Calculated properties

beta-Ag2Te (P21/c), electrons | HSE06 + spin-orbit coupling | thermoelectric power at 300 K and a carrier density of 1e+18 cm⁻³: -49 μV K⁻¹ | thermoelectric power at 300 K and a carrier density of 1e+19 cm⁻³: -46 μV K⁻¹
Mg(BH4)2 (P42nm, tetragonal), valence-band holes | HSE06 + spin-orbit coupling | thermoelectric power at 300 K and a carrier density of 1e+18 cm⁻³: 739 μV K⁻¹ | thermoelectric power at 300 K and a carrier density of 1e+19 cm⁻³: 542 μV K⁻¹ | thermoelectric power at 300 K and a carrier density of 1e+20 cm⁻³: 351 μV K⁻¹ | thermoelectric power at 300 K and a carrier density of 1e+21 cm⁻³: 186 μV K⁻¹
pyrargyrite (Ag3SbS3), conduction-band electrons | r²SCAN + spin-orbit coupling (remark: The undoped crystal's own electrons and holes change the coefficient by 10 μV/K or more up to 10¹⁸ per cm³ at 900 K, and the second set's often at heavier doping and lower temperature too. Those values hang on the gap, and on giving electrons and holes the same relaxation time. r2SCAN usually makes a gap too narrow. HSE06 gives these bands a gap of 1.44 eV) | thermoelectric power at 300 K and a carrier density of 1e+18 cm⁻³: -501 μV K⁻¹ | thermoelectric power at 300 K and a carrier density of 1e+19 cm⁻³: -306 μV K⁻¹ | thermoelectric power at 300 K and a carrier density of 1e+20 cm⁻³: -142 μV K⁻¹ | thermoelectric power at 300 K and a carrier density of 1e+21 cm⁻³: -45 μV K⁻¹
Sn2O(CN2) (Pccn, orthorhombic), conduction-band electrons | r²SCAN + spin-orbit coupling | thermoelectric power at 300 K and a carrier density of 1e+18 cm⁻³: -466 μV K⁻¹ | thermoelectric power at 300 K and a carrier density of 1e+19 cm⁻³: -272 μV K⁻¹ | thermoelectric power at 300 K and a carrier density of 1e+20 cm⁻³: -110 μV K⁻¹ | thermoelectric power at 300 K and a carrier density of 1e+21 cm⁻³: -39 μV K⁻¹
Zn2(HPO3)2·5H2O (P-1, triclinic), conduction-band electrons | r²SCAN + spin-orbit coupling | thermoelectric power at 300 K and a carrier density of 1e+18 cm⁻³: -504 μV K⁻¹ | thermoelectric power at 300 K and a carrier density of 1e+19 cm⁻³: -308 μV K⁻¹ | thermoelectric power at 300 K and a carrier density of 1e+20 cm⁻³: -133 μV K⁻¹ | thermoelectric power at 300 K and a carrier density of 1e+21 cm⁻³: -34 μV K⁻¹
Ca2CdP2 (Cmc21, orthorhombic), valence-band holes | HSE06 + spin-orbit coupling | thermoelectric power at 300 K and a carrier density of 1e+18 cm⁻³: 427 μV K⁻¹ | thermoelectric power at 300 K and a carrier density of 1e+19 cm⁻³: 238 μV K⁻¹ | thermoelectric power at 300 K and a carrier density of 1e+20 cm⁻³: 104 μV K⁻¹ | thermoelectric power at 300 K and a carrier density of 1e+21 cm⁻³: 50 μV K⁻¹
Zn3Al2SeS5 (R3), holes | r²SCAN + spin-orbit coupling | thermoelectric power at 300 K and a carrier density of 1e+18 cm⁻³: 606 μV K⁻¹ | thermoelectric power at 300 K and a carrier density of 1e+19 cm⁻³: 409 μV K⁻¹ | thermoelectric power at 300 K and a carrier density of 1e+20 cm⁻³: 217 μV K⁻¹ | thermoelectric power at 300 K and a carrier density of 1e+21 cm⁻³: 60 μV K⁻¹
Ag2Al2SeS3 (C2, monoclinic), conduction-band electrons | HSE06 + spin-orbit coupling | thermoelectric power at 300 K and a carrier density of 1e+18 cm⁻³: -302 μV K⁻¹ | thermoelectric power at 300 K and a carrier density of 1e+19 cm⁻³: -127 μV K⁻¹ | thermoelectric power at 300 K and a carrier density of 1e+20 cm⁻³: -33 μV K⁻¹